- gas-phase dissociative ionization e⁻ + Te(iPr)F → Te(iPr)⁺ + F + 2 e⁻: ωB97M-V//ωB97X-D3(BJ) (remark: not checked against measurements) 0 K thermochemical threshold energy 11.68 eV
- amorphous InGaZnO4 of low density (5.53 g/cm³), O atom (bonded to 1 In, 1 Ga and 2 Zn; 3.26 Å from the defect) at an O vacancy (charge 0; the missing O was bonded to 2 In, 1 Ga and 1 Zn; nearest metals Zn at 1.5 Å, Ga at 1.6 Å, In at 2.3 Å, In at 2.6 Å and Zn at 3.8 Å): r2SCAN (remark: not checked against measurements; a learned potential made the glass; with the core hole its sign may differ) initial-state O 1s core-level binding energy shift relative to the O average in the defect-free film 0.13 eV, initial-state ΔBE(O 1s) vs. the same atom without the defect 0.08 eV
- gaseous Ni(OH)(Me-amd), name: (N,N'-dimethylacetamidinato)(hydroxo)nickel: PBE0-D3(BJ)//ωB97X-D3(BJ) (remark: not checked against measurements; the double hybrid and the other functionals disagree) vertical electron affinity 0.41 eV, adiabatic electron affinity (EA_a) 0.78 eV, anion vertical detachment energy 1.12 eV
- C54-titanium disilicide, Ge–vacancy pair moving on the Ti sublattice, path: the lowest for long-range travel along one line: RPBE (remark: a rival form or path lies close; not checked against measurements) volume of migration, defined as +∂Em/∂p 13.4 Å3, ∂Em/∂ε_biax in the (001) plane, tensile strain positive -169 meV/%, change in migration barrier per unit tensile strain, uniaxial stress along [100] -46 meV/%